Simulation summary

When bis(ethylcyclopentadienyl)ruthenium adsorbed on a full inhibitor layer of 1,2,4-triazole (bound by triazole + OH* → C2H2N3* + H2O; 3.4 per nm²), less one molecule per cell, on amorphous SiO₂ film surface with an areal OH density of 4.1/nm² (1.45 nm² cell) is calculated with transition-state theory on optB88-vdW//r²SCAN+rVV10 (remark: not checked against measurements; one patch of a glass that a learned potential made; the slab has a lower form; with estimated vibrations), the Ea(molecular desorption, 250 °C) in the Arrhenius rate law is 1.06 eV, the log10(k_des/s⁻¹) for molecular desorption at 150 °C is 5.6, the log10(k_des/s⁻¹) for molecular desorption at 250 °C is 8.0 and the log10(k_des/s⁻¹) for molecular desorption at 350 °C is 9.6.